First-principles data

With r²SCAN+rVV10, we obtain for the (10-17) facet of rhombohedral NaNdS$_{2}$ (space group R-3m) a surface energy of 0.64 J/m2.
With r²SCAN+rVV10, we obtain for the (001) facet of tetragonal Ba$_{2}$Cd (space group I4/mmm) a surface energy of 0.33 J/m2.
Calculations on the (111) surface of Pt3Te2 (space group Cmcm) with DFT (r2SCAN) (remark: perhaps lowered by a distortion) yield a surface energy of 0.25 J/m2.
Calculations on the (01-12) facet of trigonal GeSiO$_{4}$ (space group P3$_{1}$21) with DFT (r2SCAN) yield a surface energy of 1.02 J/m2.